First-principles data

1. PtS$_2$ in P$\bar{3}$m1, trigonal, freestanding sheet, thickness 1 layer: r²SCAN+rVV10 VBM depth below vacuum 6.7 eV
2. CdZnSSe in P3m1, (11-20) surface, 8.1 Å film: DFT (PBEsol) CBM depth below vacuum 4.0 eV
3. GeCrTe$_3$ in R$\bar{3}$, rhombohedral, freestanding sheet, 2 layers thick: hybrid DFT (HSE06) CBM depth below vacuum 4.3 eV
4. Au$_2$Ag in Immm, orthorhombic: WC electronic density of states near the Fermi level (within about 0.2 eV) 0.252 states/eV per atom, average band velocity magnitude at E$_F$ 12.64 10⁵ m/s
5. (100) B$_2$Te$_5$ surface in I4/m, tetragonal, 3.8 Å thick: PBEsol+D3(BJ) (remark: doubtful: the cell's symmetry or starting geometry may have kept it from a lower structure) electron work function 5.0 eV
6. Bi$_2$LaO$_4$Cl in P4/mmm, tetragonal, neutral oxygen self-interstitial (O$_{i}$), 32-atom host supercell: PBEsol+D3(BJ) (remark: doubtful: the moment doesn't fit the electron count, so bands are partly filled on this k-mesh) total magnetic moment per cell 1.731 μ_B, maximum local spin moment 0.442 μ_B
7. (100) PtCoGeSi surface in Pmn2$_1$, orthorhombic, 8.7 Å thick: DFT (r2SCAN) surface formation energy 1.9 J/m^2
8. GaInSeTe in R3m, rhombohedral, freestanding sheet, 2 layers thick: PBE+D3(BJ) (remark: doubtful) CBM depth below vacuum 3.8 eV
9. SnSiO4 in P21212, (010) surface, 9.8 Å film: WC computed min. direct gap 1.845 eV
10. (110) rock-salt LiH surface, 14.1 Å thick: hybrid DFT (HSE06) CBM depth below vacuum 1.0 eV
11. In3Al2P5 in I-4m2: PET-OMAD-S (machine-learned potential) elastic stiffness constant C$_{44}$ 45.13 GPa, VRH Poisson's ratio 0.294, calculated Vickers hardness (empirical relation) 5.189 GPa, isotropic aggregate V$_P$ 5.468 km s⁻¹, transverse acoustic velocity v$_T$ in polycrystalline form 2.952 km s⁻¹, Debye temperature Θ$_D$ from the average sound velocity 343.5 K
12. (010) ordered Hf$_{0.6}$Zr$_{0.4}$C surface in Immm, orthorhombic, 9.3 Å thick: SevenNet-l3i5 (machine-learned potential) surface formation energy 1.8 J/m^2
13. Pt$_3$TeSe$_5$ in Cm, monoclinic, neutral vacancy on the selenium sublattice (V$_{Se}$) (site 4 of 5), 27-atom host supercell: PBE+D3(BJ) (remark: doubtful) electronic density of states near the Fermi level (within about 0.4 eV) 0.319 states/eV per atom
14. cubic perovskite NiKF$_3$, bismuth incorporated on the nickel sublattice (Bi$_{Ni}$), site fraction 1/6: DFT (PBE) (remark: doubtful: the moment doesn't fit the electron count, so bands are partly filled on this k-mesh) total magnetic moment per cell 1.426 μ_B, maximum local spin moment 1.524 μ_B
15. ordered In$_{0.2}$Ga$_{0.8}$Sb in Cm, monoclinic, neutral gallium-on-antimony antisite (Ga$_{Sb}$) (site 5 of 5), supercell size: 30 atoms, reference: pure elements: PBE+D3(BJ) (remark: doubtful: it includes the strain energy of another functional's geometry) formation enthalpy 0.9 eV
16. (100) AlGa$_2$As$_2$Sb surface in I$\bar{4}$m2, tetragonal, 6.3 Å thick: DFT (PBE) (remark: doubtful: the gap is so narrow that the bands may be crossed or inverted) computed band gap 0.1 eV
17. (11$\bar{2}$0) BiNaS$_2$ surface in R$\bar{3}$m, rhombohedral, 6.0 Å thick: HSE06@PBE VBM depth below vacuum 4.8 eV
18. (10$\bar{1}$0) hexagonal close-packed Ni surface, 10.8 Å thick: DFT (PBE) electronic density of states near the Fermi level (within about 0.2 eV) 1.995 states/eV per atom, DOS spin polarization near E$_F$ -82.75 %, maximum local spin moment 0.708 μ_B
19. Ga2AlAs3 in Imm2, Bi substituting for As (next to 1 Al and 3 Ga), under +0.75% of biaxial strain in the (001) plane, 1 in 15: DFT (r2SCAN) computed widest band gap in the vicinity of the Fermi level 1.226 eV, computed electronic gap between occupied and empty levels 1.226 eV
20. NiPtGeSi in P4mm, tetragonal: MACE-MPA-0 (machine-learned potential) isotropic shear modulus μ (Hill approximation) 50.85 GPa, isotropic Young's modulus in the Voigt–Reuss–Hill (VRH) scheme 137.4 GPa, elastic stiffness constant C$_{11}$ 190.4 GPa, elastic stiffness constant C$_{12}$ 128.5 GPa, elastic stiffness constant C$_{13}$ 111.0 GPa, elastic stiffness constant C$_{33}$ 329.2 GPa
21. PdRuSi$_4$ in R$\bar{3}$m, rhombohedral, neutral vacancy on the ruthenium sublattice (V$_{Ru}$), 24-atom host supercell: DFT (r2SCAN) electronic density of states near the Fermi level (within about 0.4 eV) 0.305 states/eV per atom
22. ordered Ge$_{0.75}$Si$_{0.25}$ in P$\bar{6}$m2, hexagonal, indium incorporated on the silicon sublattice (In$_{Si}$), site fraction 1/8: DFT (PBEsol) energy of substitution 0.7 eV
23. Hf3TiS8 in P-3m1, sheet, 3 layers: PBE+D3(BJ) average nearest-neighbor distance 2.481 Å, thickness excluding van der Waals radii 14.37 Å, average spacing between neighboring layers 5.708 Å
24. Al$_5$GaN$_6$ in Cm, monoclinic, neutral vacancy on the nitrogen sublattice (V$_{N}$) (site 6 of 6), 36-atom host supercell: DFT (PBE) total magnetic moment per cell 1 μ_B, maximum local spin moment 0.043 μ_B